| Formula | Case | Method | Remark | Result |
|---|---|---|---|---|
| isolated neutral Mn–Zn diatomic system | lowest unrestricted SCF solution located | scalar-relativistic ωB97M-V | unlike r2SCAN's | number of excess majority-spin electrons at a distance of 0.6 Å 1; number of excess majority-spin electrons at a distance of 0.7 Å 1; number of excess majority-spin electrons at a distance of 1.5 Å 5 |
| isolated neutral Cl–Nb diatomic system | lowest unrestricted SCF solution located | scalar-relativistic LDA | unlike r2SCAN's | number of excess majority-spin electrons at a distance of 1.8 Å 2 |